Simulation summary

| Crystal | Space group | Case | Theory | Remark | Result |
|---|---|---|---|---|---|
| CaLa2PtO6 | P21/c | (010) surface, ending in O over O and La | r²SCAN | - | surface energy 1.37 J m-2 |
| (LuₓIn₁₋ₓ)₂Si₂O₇ (x = 0.25) | No. 12 | configurationally random alloy | HSE06 | - | calculated energy band gap 5.01 eV |
| (001)-oriented InSbSe₃ surface | No. 62 | Se termination above Sb, from the bulk band edges | HSE06 | - | electron affinity (EA) 4.37 eV |
| CsSmS2 | R-3m | (10-14) surface, ending in S over CsSm, from the bulk band edges | r2SCAN+rVV10 | 4f levels left out | ionisation energy 4.73 eV |
| Ruddlesden–Popper Nd₂Ti₂O₅S₂ | - | Nd vacancy (V_{Nd}), optimal growth conditions for forming the defect | r2SCAN with HSE06 band edges | further charges may be stable | E_f(q = +1, EF = E_VBM) 2.25 eV; E_f(q = -1, EF = E_VBM) 4.35 eV; E_f(q = -3, EF = E_VBM) 5.65 eV |
| In0.933Sc0.067N | P63mc | random alloy | r²SCAN | - | average nearest-neighbor distance d(In–N) 2.16 Å; average nearest-neighbor distance d(Sc–N) 2.11 Å |
| CaCuN | P42/mmc | interstitial N | HSE06 | further charges may be stable | transition level ε(0/1−) measured from the VBM 1.23 eV; transition level ε(0/1−) measured down from the CBM 0.15 eV |
| β-hafnium molybdate | No. 15 | Hf-site Pm (Pm_{Hf}) | r2SCAN with HSE06 band edges | - | unpaired electron count excluding 4f shells at charge +1 0.00; unpaired electron count excluding 4f shells at charge 0 1; unpaired electron count excluding 4f shells at charge -1 0.00 |
| (103)-oriented Ba₃Lu₂O₆ surface | No. 139 | Ba termination above 2 O, from the bulk band edges | r²SCAN | - | electron affinity (EA) 0.44 eV |
| m-hafnium oxide | - | S–Ca complex (S_{O}–Ca_{Hf}) | HSE06 | Ca_Hf–S_O(+4) may not be converged | net spin magnetic moment ms at defect charge +4 0 Bohr magnetons |
| SRO | No. 140 | isolated Nb solute atom | r²SCAN | it replaces Ru; with a chemical potential of -1.12 eV for the replaced atom | E_sol relative to the pure solute element -7.68 eV |
| Co5Ge3 | C2/c | Co migration by the vacancy mechanism, path: the easiest that leads in all three directions | r2SCAN on a learned potential's paths | - | 3D migration barrier 1.59 eV |
| AgIn₂PSe₂ | No. 119 | P vacancy (V_{P}) | DD-RSH-CAM | further charges may be stable | transition level ε(1+/1−) measured from the VBM 1.02 eV; transition level ε(1+/1−) measured down from the CBM 0.08 eV |
| wurtzite aluminum nitride | No. 186 | Y–Li complex (Y_{Al}–Li_{Al}) | HSE06 | the host may rearrange around Li_Al–Y_Al(+1) | net spin magnetic moment ms at defect charge +1 1 Bohr magnetons |
| silicon carbide | No. 186 | C-site P (P_{C}), Wyckoff position 2a at (0, 0, 0.3), chemical potentials most favourable to the defect | r2SCAN with HSE06 band edges | further charges may be stable | E_f(q = +1, EF = E_VBM) -0.07 eV; E_f(q = 0, EF = E_VBM) 2.73 eV |
| (102̄)-oriented α-calcium pentafluoroaluminate surface | - | F termination above CaAlF₃ | r²SCAN | - | occupied surface-state energy relative to the VBM 0.13 eV; lowest empty surface level below the bottom of the conduction band 0.47 eV; mean in-plane tensile surface stress 0.8 N/m |
| rock-salt YN | Fm-3m | (110) surface, ending in half a plane of YN over YN | r²SCAN | - | Δz of surface Y (positive away from the slab center) -0.21 Å; Δz of surface N (positive away from the slab center) -0.25 Å |
| BaSi4O9 | P-6c2 | K on Ba's site | DD-RSH-CAM | further charges may be stable | emission linewidth at room temperature for electron capture by the 0 charge state 0.97 eV |
| Tb₃WO₆(BO₃) | No. 173 | O self-interstitial (Oᵢ) | r2SCAN with HSE06 band edges | - | number of unpaired electrons per defect of charge +2 0.00; number of unpaired electrons per defect of charge +1 1; number of unpaired electrons per defect of charge 0 0.00; number of unpaired electrons per defect of charge -2 0.00 |
| (112̄6)-oriented MgTi₂(PO₄)₃ surface | No. 167 | O termination above O and 4 O, from the bulk band edges | HSE06 | - | ionisation energy 5.21 eV |
| CdSiP2 | I-42d | neutral Si vacancy, Si-rich | r²SCAN | ends as P on Si's site beside a vacancy of P | ΔEf 2.79 eV |
| (101̄0)-oriented scandium monosulfide surface | No. 194 | S (out of Sc₂S) termination above 2 Sc (out of Sc₂S) and 2 S | r²SCAN | - | surface energy 0.92 J m-2 |
| PZT 50/50 | No. 160 | Mo interstitial defect (Moᵢ) | DD-RSH-CAM | further charges may be stable | transition level ε(1+/1−) measured from the VBM 3.77 eV; transition level ε(1+/1−) measured down from the CBM 0.59 eV |
| AgCuS | Pnma | interstitial H, in the growth that favours it most | r2SCAN with HSE06 band edges | - | E_f(q = +1, EF = E_VBM) 1.03 eV; E_f(q = -1, EF = E_VBM) 2.25 eV |